Simulation summary

ωB97X-D3(BJ) gives the pre-reactive complex for gas-phase ligand exchange between Zn(C2H5)2 and AlI3 to form Zn(C2H5)I and Al(C2H5)I2 (2S+1 = 1) a Mayer bond order of the extra hydrogen–aluminum bond connecting the two reactant fragments of 0.15 and a Hirshfeld group charge Q of the atoms originating from the first reactant of 0.02 e.